Relaxed structures from a DFT study of these cases:
- a regular C-C bond with added Cl near the interface of SiO2 on the polar faces of 4H-SiC (model 4)
- a regular C-C bond near the interface of SiO2 on the polar faces of 4H-SiC (model 4)

They can include metastable forms and reference structures, such as a clean host or a free molecule. Learned potentials proposed many of the starting structures, and made any amorphous part.

A periodic cell (C92ClH8O62Si118, charge +1), relaxed in r2SCAN:
281
Lattice="11.0972 0 0 -0.4268 11.089 0 -0.2095 -0.4619 25.8273" pbc="T T T"
C 8.887 4.113 0.647
C 10.212 9.208 0.552
C 1.646 0.386 0.706
C 9.738 1.116 0.716
C 6.714 1.912 0.685
C 0.763 3.323 0.708
C 7.177 9.957 0.689
C 4.181 10.66 0.739
C 3.769 2.568 0.826
C 5.921 4.71 0.807
C 2.946 5.528 0.775
C -0.045 6.272 0.759
C 8.044 7.026 0.79
C 5.071 7.731 0.824
C 2.183 8.555 0.76
Si 6.316 0.147 1.252
Si 0.351 1.601 1.337
Si 8.451 2.365 1.295
Si 2.479 3.811 1.35
Si 10.595 4.562 1.337
Si 1.679 6.782 1.297
Si 9.768 7.514 1.304
Si 0.804 9.741 1.304
Si 8.92 10.453 1.255
Si 3.349 0.835 1.37
Si 7.627 5.298 1.367
Si 4.644 6.001 1.357
Si 6.77 8.232 1.381
Si 5.445 3.05 1.511
Si 3.841 8.966 1.509
C 6.348 0.123 3.195
C 0.361 1.593 3.23
C 8.468 2.343 3.211
C 10.6 4.552 3.234
C 1.66 6.786 3.216
C 9.761 7.52 3.216
C 0.793 9.721 3.211
C 8.911 10.456 3.181
C 3.353 0.841 3.264
C 5.475 3.054 3.348
C 2.488 3.808 3.253
C 7.621 5.289 3.261
C 4.653 6.013 3.262
C 6.773 8.251 3.266
C 3.808 8.982 3.346
Si 9.748 1.098 3.833
Si -0.057 6.287 3.838
Si 10.181 9.235 3.842
Si 7.201 9.981 3.841
Si 1.639 0.358 3.858
Si 6.777 1.827 3.88
Si 3.756 2.569 3.904
Si 0.78 3.32 3.861
Si 8.9 4.057 3.865
Si 5.921 4.793 3.904
Si 2.929 5.538 3.857
Si 8.059 7.02 3.867
Si 5.083 7.737 3.908
Si 2.073 8.495 3.874
Si 4.227 10.723 3.888
C 9.746 1.097 5.739
C 2.924 5.54 5.749
C -0.065 6.281 5.736
C 10.178 9.24 5.741
C 7.197 9.979 5.746
C 1.641 0.363 5.753
C 6.773 1.832 5.776
C 3.769 2.574 5.784
C 0.779 3.317 5.752
C 8.897 4.052 5.758
C 5.918 4.794 5.784
C 8.049 7.015 5.761
C 5.071 7.749 5.785
C 2.066 8.5 5.76
C 4.219 10.721 5.777
Si 8.05 0.604 6.395
Si 5.062 1.35 6.41
Si 2.059 2.092 6.388
Si 10.171 2.819 6.383
Si 7.197 3.558 6.402
Si 4.202 4.304 6.385
Si 1.211 5.046 6.363
Si 9.327 5.779 6.376
Si 6.342 6.516 6.403
Si 3.352 7.265 6.38
Si 0.357 8.005 6.375
Si 8.473 8.744 6.377
Si 5.496 9.482 6.397
Si 2.502 10.227 6.382
Si 10.603 10.964 6.375
C -0.063 -0.117 8.28
C 8.047 0.602 8.302
C 5.058 1.349 8.318
C 2.058 2.105 8.283
C 10.164 2.818 8.289
C 7.192 3.556 8.307
C 4.199 4.302 8.275
C 1.207 5.047 8.252
C 9.317 5.776 8.274
C 6.326 6.511 8.297
C 3.348 7.269 8.27
C 0.355 8.008 8.274
C 8.469 8.741 8.279
C 5.495 9.479 8.304
C 2.504 10.232 8.281
Si 1.652 0.383 8.889
Si 9.746 1.094 8.928
Si 6.772 1.832 8.932
Si 3.766 2.588 8.903
Si 0.765 3.336 8.893
Si 8.899 4.057 8.921
Si 5.9 4.78 8.909
Si 2.916 5.539 8.863
Si -0.072 6.271 8.875
Si 8.033 7.007 8.888
Si 5.051 7.754 8.91
Si 2.07 8.504 8.879
Si 10.175 9.249 8.889
Si 7.204 9.97 8.927
Si 4.212 10.703 8.925
C 2.909 5.539 10.729
C 1.666 0.402 10.779
C 9.744 1.09 10.845
C 6.774 1.824 10.842
C 3.753 2.595 10.81
C 0.745 3.35 10.784
C 8.892 4.061 10.834
C 5.884 4.763 10.814
C -0.074 6.277 10.755
C 8.021 7.001 10.764
C 5.047 7.748 10.814
C 2.068 8.509 10.761
C 10.183 9.258 10.775
C 7.21 9.965 10.838
C 4.22 10.692 10.844
Si 1.638 6.775 11.341
Si 9.743 7.517 11.328
Si 3.387 0.869 11.409
Si 0.363 1.621 11.405
Si 5.46 3.024 11.429
Si 2.442 3.845 11.384
Si 7.585 5.278 11.42
Si 4.597 6.011 11.393
Si 6.767 8.239 11.428
Si 0.806 9.765 11.364
Si 6.365 0.095 11.477
Si 8.482 2.341 11.479
Si 10.584 4.596 11.48
Si 3.751 8.957 11.461
Si 8.913 10.442 11.507
C 9.722 7.534 13.147
C 2.3 3.963 13.245
C 1.638 6.794 13.185
C 0.848 9.846 13.214
C 0.373 1.643 13.27
C 7.514 5.256 13.309
C 4.562 5.984 13.273
C 6.772 8.223 13.325
C 6.39 0.071 13.399
C 3.51 0.945 13.363
C 8.501 2.353 13.41
C 5.366 2.89 13.391
C 3.732 8.913 13.432
C 10.543 4.656 13.495
C 8.931 10.414 13.543
H 3.033 3.282 13.647
Si 8.084 7.001 13.829
Si 1.667 0.439 13.905
C 4.244 2.091 13.928
Si 5.787 4.756 13.944
Si 2.839 5.591 13.885
Si -0.039 6.515 13.941
Si 5.093 7.663 13.93
Si 1.871 8.466 13.947
Si 10.341 9.123 13.944
Si 9.807 1.095 14.003
Si 0.71 3.367 13.969
Si 8.816 4.129 14.038
Si 4.277 10.595 13.992
Si 6.865 1.766 14.059
Si 7.177 9.894 14.084
C 0.357 8.042 15.168
O 8.428 6.964 15.436
O 1.482 0.488 15.537
O 2.806 5.5 15.516
O 5.372 7.495 15.546
O 10.043 1.199 15.636
Cl 3.934 2.339 15.602
O 0.792 3.071 15.605
O 5.643 4.899 15.561
O 4.278 10.496 15.618
O 7.004 1.909 15.673
O 8.573 4.344 15.667
O 6.822 9.847 15.719
Si 0.438 1.578 16.195
H 0.33 8.104 16.25
Si 8.451 5.745 16.514
Si 5.605 6.219 16.539
Si 5.496 10.155 16.651
Si 2.905 5.512 17.134
Si 6.799 1.829 17.288
O 7.04 6.037 17.317
O 9.786 5.746 17.406
O 4.297 6.307 17.493
O 6.193 0.371 17.551
O 1.443 6.076 17.555
O 5.714 2.939 17.711
O 0.551 1.501 17.775
O 4.958 9.144 17.809
O 3.276 4.108 17.867
O 8.117 1.9 18.23
Si -0.025 6.216 18.256
O -0.337 7.78 18.566
Si 4.535 3.463 18.692
O 10.523 10.402 19.142
Si 0.264 0.894 19.248
Si 4.605 9.608 19.345
O 3.94 -0.288 19.417
O 3.813 2.261 19.438
O 0.036 5.253 19.573
Si -0.002 8.965 19.622
Si 8.544 1.955 19.815
O 5.365 4.374 19.755
O 1.6 9.011 19.766
O 10.166 1.8 19.872
O 5.958 10.06 20.042
O 1.632 0.957 20.104
Si 3.249 0.96 20.168
O 2.253 6.473 20.235
O 4.047 8.364 20.223
O 7.916 3.375 20.339
Si 2.538 8.023 20.642
O 8.01 0.764 20.785
Si 1.087 5.461 20.772
Si 6.456 3.89 20.876
O 8.248 9.255 20.932
O -0.513 8.493 21.084
Si 7.089 10.352 21.117
O 1.818 4.156 21.399
O 5.835 2.578 21.58
O 3.691 1.064 21.732
O 8.593 6.739 21.727
Si 9.163 8.252 21.797
O 6.579 5.115 21.913
O 0.401 6.18 22.048
O 2.15 8.211 22.218
Si 4.598 2.15 22.508
O 6.577 10.075 22.629
Si 7.516 6.105 22.768
O 3.808 3.502 22.922
Si 2.464 4.363 22.894
Si 1.401 7.019 23.047
O 2.627 5.944 23.302
O 6.65 7.373 23.381
O 9.195 8.559 23.402
Si 6.259 8.938 23.744
O 5.218 1.535 23.88
O 8.267 5.186 23.913
O 7.662 2.556 24.046
O 4.65 9.028 23.951
O 2.977 -0.345 24.139
O 0.992 1.423 24.105
O 10.134 3.259 24.091
O 1.5 3.908 24.083
O -0.008 10.049 24.07
O 0.337 7.458 24.188
Si 10.379 8.674 24.515
Si 8.666 3.731 24.583
Si 1.478 -0.002 24.676
Si 0.483 2.841 24.687
Si 6.28 2.276 24.858
Si 3.473 9.623 24.872
O 7.05 9.453 25.064
O 5.741 3.833 25.216
O 2.459 8.325 25.198
H 9.533 0.664 25.443
H 2.773 5.074 25.512
H -0.261 5.793 25.492
H 7.793 6.567 25.527
H 3.626 2.118 25.559
H 4.804 7.275 25.559

A periodic cell (C92ClH8O62Si118, charge -1), relaxed in r2SCAN:
281
Lattice="11.0972 0 0 -0.4268 11.089 0 -0.2095 -0.4619 25.8273" pbc="T T T"
C 10.213 9.206 0.548
C 8.887 4.111 0.645
C 1.648 0.385 0.704
C 9.738 1.114 0.714
C 6.713 1.909 0.68
C 0.764 3.321 0.705
C 7.178 9.953 0.692
C 4.183 10.657 0.737
C 3.769 2.566 0.823
C 5.92 4.708 0.805
C 2.946 5.525 0.772
C -0.044 6.271 0.755
C 8.044 7.024 0.788
C 5.072 7.728 0.823
C 2.184 8.552 0.758
Si 6.316 0.144 1.256
Si 0.352 1.599 1.34
Si 8.45 2.362 1.297
Si 10.595 4.56 1.34
Si 1.679 6.779 1.301
Si 9.768 7.512 1.306
Si 0.805 9.739 1.306
Si 8.921 10.451 1.26
Si 3.35 0.833 1.374
Si 2.48 3.809 1.354
Si 7.627 5.296 1.37
Si 4.644 5.998 1.361
Si 6.77 8.229 1.387
Si 5.445 3.048 1.513
Si 3.842 8.963 1.512
C 6.348 0.122 3.193
C 0.361 1.592 3.227
C 8.467 2.341 3.208
C 10.601 4.55 3.231
C 1.66 6.783 3.213
C 9.762 7.518 3.212
C 0.793 9.719 3.208
C 8.911 10.454 3.179
C 3.353 0.839 3.261
C 5.475 3.052 3.344
C 2.488 3.805 3.25
C 7.621 5.287 3.257
C 4.653 6.01 3.26
C 6.774 8.249 3.265
C 3.808 8.98 3.343
Si 9.748 1.096 3.839
Si -0.056 6.285 3.845
Si 10.182 9.232 3.848
Si 7.201 9.979 3.848
Si 1.64 0.356 3.865
Si 6.776 1.826 3.888
Si 3.757 2.567 3.911
Si 0.781 3.317 3.868
Si 8.899 4.055 3.871
Si 5.921 4.791 3.911
Si 2.929 5.535 3.864
Si 8.059 7.017 3.873
Si 5.083 7.735 3.915
Si 2.073 8.492 3.88
Si 4.227 10.72 3.896
C 1.641 0.361 5.749
C 9.745 1.095 5.734
C 0.779 3.314 5.748
C 2.924 5.537 5.746
C -0.065 6.279 5.732
C 10.178 9.237 5.737
C 7.196 9.978 5.742
C 6.773 1.83 5.772
C 3.769 2.571 5.78
C 8.896 4.05 5.753
C 5.918 4.791 5.782
C 8.049 7.013 5.757
C 5.071 7.747 5.781
C 2.065 8.498 5.755
C 4.219 10.719 5.773
Si 8.049 0.602 6.404
Si 5.062 1.348 6.423
Si 2.061 2.09 6.399
Si 10.17 2.817 6.391
Si 7.197 3.556 6.412
Si 4.201 4.3 6.398
Si 1.211 5.043 6.373
Si 9.327 5.776 6.385
Si 6.341 6.514 6.412
Si 3.351 7.263 6.388
Si 0.357 8.003 6.383
Si 8.472 8.742 6.384
Si 5.495 9.48 6.406
Si 2.502 10.225 6.391
Si 10.602 10.962 6.383
C 1.207 5.044 8.249
C -0.065 -0.119 8.273
C 8.045 0.601 8.297
C 5.058 1.347 8.316
C 2.062 2.103 8.28
C 10.161 2.816 8.281
C 7.192 3.554 8.305
C 4.2 4.297 8.275
C 9.318 5.774 8.271
C 6.326 6.51 8.292
C 3.348 7.267 8.263
C 0.354 8.005 8.271
C 8.467 8.74 8.274
C 5.494 9.478 8.299
C 2.504 10.23 8.276
Si 1.651 0.382 8.9
Si 9.745 1.093 8.938
Si 6.769 1.831 8.95
Si 3.768 2.584 8.938
Si 0.765 3.329 8.905
Si 8.9 4.054 8.936
Si 5.899 4.778 8.924
Si 2.918 5.535 8.876
Si -0.07 6.266 8.889
Si 8.032 7.006 8.896
Si 5.05 7.752 8.92
Si 2.071 8.502 8.89
Si 10.174 9.248 8.896
Si 7.201 9.97 8.938
Si 4.211 10.704 8.942
C 2.915 5.539 10.719
C 1.662 0.396 10.767
C 9.741 1.087 10.838
C 6.773 1.826 10.841
C 3.756 2.59 10.826
C 0.74 3.337 10.767
C 8.894 4.063 10.833
C 5.886 4.764 10.806
C -0.072 6.271 10.756
C 8.021 7.003 10.761
C 5.047 7.747 10.806
C 2.066 8.506 10.755
C 10.179 9.257 10.768
C 7.206 9.967 10.835
C 4.216 10.69 10.837
Si 9.745 7.515 11.331
Si 3.376 0.863 11.449
Si 0.363 1.621 11.408
Si 2.424 3.855 11.435
Si 7.582 5.276 11.426
Si 4.593 6.007 11.399
Si 1.644 6.766 11.356
Si 6.762 8.241 11.432
Si 0.805 9.766 11.365
Si 6.355 0.101 11.492
Si 8.481 2.341 11.491
Si 5.462 3.03 11.475
Si 10.598 4.587 11.506
Si 3.749 8.956 11.47
Si 8.91 10.444 11.512
C 9.713 7.543 13.144
C 2.207 4.043 13.186
C 1.633 6.831 13.187
C 0.832 9.857 13.203
C 0.363 1.649 13.262
C 7.502 5.268 13.305
C 4.553 5.992 13.268
C 6.764 8.231 13.322
C 6.378 0.08 13.403
C 3.501 0.862 13.37
C 8.508 2.351 13.407
C 5.448 2.899 13.408
C 3.736 8.905 13.418
C 10.511 4.663 13.502
C 8.923 10.422 13.532
H 3.333 2.964 13.631
Si 8.075 7.004 13.818
Si 1.687 0.461 13.876
C 4.098 2.222 13.886
Si 0.738 3.388 13.941
Si 5.76 4.733 13.918
Si 2.816 5.559 13.854
Si -0.04 6.52 13.93
Si 5.072 7.663 13.915
Si 1.869 8.488 13.937
Si 10.338 9.135 13.933
Si 9.807 1.112 13.989
Si 6.838 1.807 14.037
Si 8.801 4.131 14.03
Si 4.233 10.611 13.972
Si 7.164 9.913 14.074
C 0.348 8.06 15.164
O 8.42 6.974 15.43
O 1.461 0.48 15.515
O 5.645 4.912 15.547
O 2.793 5.53 15.505
O 5.368 7.513 15.537
O 10.034 1.195 15.629
O 0.761 3.088 15.593
O 4.271 10.42 15.604
O 7.051 1.897 15.669
Cl 3.951 2.265 15.681
O 8.559 4.348 15.669
O 6.841 9.86 15.723
Si 0.437 1.588 16.154
H 0.315 8.124 16.245
Si 8.435 5.751 16.497
Si 5.601 6.228 16.511
Si 5.493 10.154 16.623
Si 2.908 5.516 17.106
Si 6.791 1.824 17.257
O 7.032 6.052 17.313
O 9.769 5.76 17.409
O 6.15 0.38 17.536
O 4.299 6.312 17.481
O 1.448 6.088 17.564
O 0.545 1.507 17.749
O 5.778 2.98 17.748
O 4.992 9.144 17.818
O 3.268 4.14 17.907
O 8.107 1.848 18.231
Si -0.028 6.221 18.23
O -0.343 7.782 18.578
Si 4.549 3.483 18.668
O -0.568 10.412 19.145
Si 0.269 0.911 19.213
Si 4.613 9.624 19.327
O 3.928 -0.291 19.409
O 3.849 2.267 19.429
O 0.037 5.267 19.564
Si -0.001 8.974 19.614
Si 8.545 1.944 19.796
O 5.35 4.389 19.774
O 1.601 9.012 19.769
O 10.17 1.805 19.863
O 1.636 0.981 20.08
Si 3.253 0.976 20.138
O 5.938 10.104 20.066
O 2.272 6.479 20.244
O 4.057 8.383 20.224
O 7.913 3.365 20.326
Si 2.551 8.032 20.634
O 8.04 0.765 20.809
Si 1.093 5.471 20.752
Si 6.457 3.89 20.859
O 8.224 9.238 20.929
O 10.583 8.52 21.088
Si 7.089 10.362 21.121
O 1.811 4.162 21.393
O 5.843 2.586 21.591
O 3.686 1.074 21.715
O 8.611 6.738 21.735
Si 9.164 8.259 21.791
O 6.598 5.11 21.909
O 0.406 6.19 22.033
O 2.161 8.218 22.216
Si 4.593 2.154 22.495
O 6.588 10.078 22.64
Si 7.527 6.1 22.763
O 3.797 3.501 22.922
Si 2.455 4.367 22.885
Si 1.403 7.026 23.033
O 2.623 5.946 23.299
O 6.658 7.37 23.377
O 9.193 8.57 23.399
Si 6.266 8.935 23.744
O 5.209 1.539 23.874
O 8.276 5.182 23.913
O 7.657 2.554 24.046
O 4.656 9.024 23.951
O 2.98 -0.352 24.137
O 1.008 1.426 24.104
O 10.129 3.24 24.092
O 1.485 3.917 24.074
O -0.01 10.056 24.07
O 0.337 7.465 24.175
Si 10.379 8.678 24.511
Si 8.665 3.724 24.585
Si 1.483 -0.002 24.677
Si 0.484 2.84 24.687
Si 6.272 2.274 24.854
Si 3.477 9.618 24.872
O 7.054 9.444 25.067
O 5.738 3.833 25.212
O 2.461 8.322 25.195
H 9.533 0.661 25.441
H 2.774 5.072 25.509
H -0.259 5.792 25.488
H 7.792 6.566 25.525
H 3.625 2.116 25.557
H 4.806 7.272 25.558

A periodic cell (C92ClH8O62Si118, net moment 1 μB), relaxed in r2SCAN:
281
Lattice="11.0972 0 0 -0.4268 11.089 0 -0.2095 -0.4619 25.8273" pbc="T T T"
C 8.886 4.12 0.645
C 10.217 9.216 0.558
C 1.648 0.394 0.709
C 9.739 1.124 0.716
C 6.714 1.919 0.686
C 0.763 3.33 0.709
C 7.178 9.967 0.683
C 4.182 10.666 0.742
C 3.77 2.575 0.827
C 5.923 4.718 0.81
C 2.948 5.534 0.776
C -0.043 6.279 0.758
C 8.047 7.033 0.789
C 5.071 7.737 0.824
C 2.183 8.561 0.765
Si 6.316 0.154 1.256
Si 0.352 1.609 1.341
Si 8.452 2.372 1.296
Si 10.595 4.569 1.339
Si 1.681 6.788 1.302
Si 9.771 7.521 1.307
Si 0.807 9.749 1.311
Si 8.921 10.46 1.256
Si 3.351 0.843 1.375
Si 2.48 3.818 1.353
Si 7.629 5.305 1.371
Si 4.645 6.007 1.361
Si 6.771 8.24 1.378
Si 5.447 3.058 1.514
Si 3.843 8.971 1.513
C 6.35 0.13 3.195
C 0.364 1.599 3.231
C 8.471 2.35 3.21
C 10.603 4.558 3.233
C 1.663 6.791 3.217
C 9.765 7.525 3.215
C 0.796 9.727 3.214
C 8.913 10.463 3.181
C 3.355 0.847 3.264
C 5.477 3.061 3.348
C 2.491 3.814 3.253
C 7.625 5.295 3.261
C 4.656 6.019 3.263
C 6.777 8.258 3.263
C 3.811 8.987 3.347
Si 9.751 1.105 3.837
Si -0.053 6.292 3.844
Si 10.184 9.24 3.846
Si 7.203 9.987 3.844
Si 1.643 0.363 3.864
Si 6.78 1.834 3.883
Si 3.76 2.574 3.908
Si 0.783 3.325 3.866
Si 8.904 4.063 3.87
Si 5.925 4.8 3.908
Si 2.932 5.543 3.862
Si 8.062 7.026 3.869
Si 5.086 7.744 3.912
Si 2.076 8.499 3.88
Si 4.229 10.727 3.892
C 9.75 1.104 5.738
C 2.929 5.543 5.749
C -0.059 6.284 5.738
C 10.181 9.243 5.74
C 7.199 9.985 5.744
C 1.644 0.366 5.753
C 6.778 1.838 5.772
C 3.774 2.578 5.781
C 0.785 3.321 5.751
C 8.904 4.056 5.758
C 5.924 4.8 5.782
C 8.054 7.02 5.758
C 5.074 7.754 5.784
C 2.07 8.502 5.762
C 4.222 10.724 5.774
Si 8.053 0.61 6.4
Si 5.068 1.352 6.41
Si 2.064 2.095 6.392
Si 10.179 2.824 6.392
Si 7.203 3.564 6.406
Si 4.208 4.308 6.389
Si 1.218 5.048 6.372
Si 9.332 5.784 6.381
Si 6.347 6.523 6.406
Si 3.356 7.266 6.389
Si 0.361 8.009 6.381
Si 8.475 8.75 6.38
Si 5.498 9.488 6.402
Si 2.506 10.229 6.389
Si 10.605 10.967 6.379
C -0.064 -0.115 8.274
C 8.049 0.611 8.298
C 5.068 1.347 8.305
C 2.067 2.103 8.279
C 10.179 2.823 8.297
C 7.203 3.564 8.304
C 4.211 4.301 8.27
C 1.218 5.046 8.258
C 9.325 5.782 8.274
C 6.333 6.522 8.29
C 3.354 7.264 8.276
C 0.359 8.009 8.275
C 8.469 8.749 8.275
C 5.494 9.487 8.303
C 2.506 10.229 8.281
Si 1.65 0.381 8.89
Si 9.748 1.097 8.934
Si 6.773 1.842 8.938
Si 3.781 2.581 8.899
Si 0.787 3.335 8.912
Si 8.911 4.061 8.93
Si 5.911 4.792 8.91
Si 2.929 5.528 8.88
Si -0.062 6.271 8.883
Si 8.038 7.016 8.89
Si 5.057 7.761 8.916
Si 2.075 8.499 8.89
Si 10.175 9.252 8.89
Si 7.202 9.98 8.933
Si 4.209 10.711 8.937
C 2.931 5.513 10.748
C 1.654 0.392 10.762
C 9.738 1.094 10.841
C 6.77 1.844 10.834
C 3.782 2.574 10.773
C 0.784 3.342 10.81
C 8.913 4.067 10.834
C 5.902 4.785 10.794
C -0.058 6.27 10.757
C 8.03 7.015 10.76
C 5.052 7.761 10.81
C 2.073 8.493 10.767
C 10.179 9.256 10.77
C 7.202 9.981 10.835
C 4.206 10.705 10.847
Si 9.755 7.513 11.328
Si 3.358 0.878 11.44
Si 0.358 1.608 11.405
Si 5.463 3.06 11.445
Si 2.514 3.788 11.417
Si 7.604 5.289 11.416
Si 4.618 6.025 11.398
Si 1.66 6.747 11.357
Si 6.769 8.254 11.43
Si 0.803 9.754 11.355
Si 6.348 0.121 11.481
Si 8.471 2.349 11.483
Si 10.617 4.584 11.491
Si 3.753 8.97 11.472
Si 8.907 10.445 11.51
C 9.748 7.511 13.146
C 1.694 6.692 13.202
C 0.843 9.801 13.2
C 0.336 1.615 13.264
C 2.622 3.668 13.321
C 7.565 5.278 13.3
C 4.596 6.027 13.27
C 6.777 8.248 13.322
C 6.348 0.123 13.383
C 3.391 1.024 13.374
C 8.447 2.365 13.402
C 5.306 3.014 13.363
C 3.729 8.964 13.43
C 10.642 4.609 13.494
C 8.915 10.415 13.53
C 3.77 2.581 13.788
Si 8.097 7.018 13.824
Si 1.645 0.42 13.859
Si 5.811 4.776 13.9
Si 2.93 5.458 13.889
Si -0.002 6.479 13.939
Si 5.085 7.709 13.926
Si 1.902 8.424 13.926
Si 10.344 9.106 13.94
Si 9.753 1.113 13.976
Si 6.721 1.865 14.017
Si 0.845 3.288 13.963
Si 8.858 4.115 14.023
Si 4.194 10.73 13.96
Si 7.141 9.94 14.072
H 3.756 2.599 14.878
C 0.378 8.017 15.154
O 8.434 6.982 15.435
O 1.368 0.418 15.519
O 5.651 4.904 15.529
O 2.816 5.413 15.524
O 5.375 7.513 15.542
O 9.976 1.23 15.607
O 6.909 1.946 15.648
O 0.822 3.027 15.607
O 4.284 10.527 15.578
O 8.609 4.354 15.651
O 6.809 9.873 15.711
Si 0.365 1.569 16.192
H 0.381 8.076 16.236
Si 8.456 5.75 16.496
Si 5.609 6.217 16.506
Si 5.471 10.191 16.624
Cl 3.142 1.284 17.01
Si 2.899 5.512 17.137
Si 6.733 1.864 17.254
O 7.042 6.029 17.297
O 9.781 5.756 17.41
O 1.44 6.116 17.534
O 4.303 6.297 17.467
O 6.214 0.377 17.561
O 5.599 2.944 17.645
O 0.312 1.489 17.772
O 4.881 9.188 17.777
O 3.209 4.162 17.978
O 8.038 1.996 18.23
Si -0.024 6.221 18.246
O -0.347 7.776 18.591
Si 4.503 3.487 18.698
O 10.498 10.39 19.185
Si 0.199 0.892 19.259
Si 4.611 9.6 19.336
O 3.841 2.305 19.54
O 4 -0.27 19.57
O 0.052 5.245 19.559
Si -0.003 8.96 19.639
O 5.39 4.387 19.732
Si 8.482 1.974 19.809
O 1.601 9.025 19.759
O 10.097 1.767 19.929
O 6.028 9.914 19.984
O 1.609 0.987 20.052
Si 3.224 0.989 20.203
O 2.248 6.48 20.232
O 4.045 8.345 20.198
O 7.904 3.391 20.392
Si 2.538 8.029 20.628
O 7.887 0.78 20.746
Si 1.093 5.459 20.763
Si 6.436 3.911 20.888
O 8.321 9.336 20.972
O -0.488 8.477 21.111
Si 7.077 10.342 21.093
O 1.833 4.165 21.407
O 5.79 2.618 21.609
O 8.572 6.775 21.728
O 3.598 1.126 21.789
Si 9.179 8.274 21.816
O 6.556 5.145 21.919
O 0.404 6.173 22.046
O 2.15 8.221 22.206
Si 4.559 2.182 22.538
O 6.539 10.061 22.599
Si 7.508 6.12 22.77
Si 2.449 4.389 22.912
O 3.793 3.534 22.994
Si 1.396 7.033 23.034
O 2.624 5.968 23.312
O 6.646 7.38 23.404
O 9.193 8.563 23.424
Si 6.248 8.947 23.742
O 5.202 1.544 23.892
O 8.271 5.189 23.901
O 7.652 2.561 24.043
O 4.641 9.026 23.956
O 2.975 -0.345 24.142
O 1.018 1.444 24.108
O 10.12 3.236 24.093
O 1.456 3.951 24.084
O -0.018 10.071 24.077
O 0.339 7.477 24.179
Si 10.384 8.688 24.525
Si 8.659 3.733 24.579
Si 1.481 0.011 24.68
Si 0.477 2.851 24.69
Si 6.274 2.281 24.86
Si 3.469 9.627 24.878
O 7.039 9.486 25.054
O 5.747 3.843 25.219
O 2.455 8.332 25.204
H 9.535 0.672 25.444
H 2.776 5.083 25.513
H -0.256 5.801 25.491
H 7.8 6.571 25.526
H 3.626 2.125 25.561
H 4.801 7.28 25.558
